Computed values

[DFT-r2SCAN] cubic perovskite KPbBr₃: average volume per atom = 41.2 Å3/atom